At the PBEsol ΔSCF on r2SCAN+rVV10 geometries level, a surface Mg atom (bonded to 5 O; 1.1 Å below the adsorbate-free surface's top heavy atom; one of 3 alike) beside the adsorbed product of the step OH* + EtSH → SEt* + H2O on hydroxylated MgO(111) substrate with 13.1 × 10¹⁴ bridging OH groups/cm² (areal coverage of 1.09 per square nanometer) (remark: its lab check passed, but had no case like this; the product may have lower forms) shows a Mg 2p3/2 core-level shift with respect to the substrate line of 0.18 eV.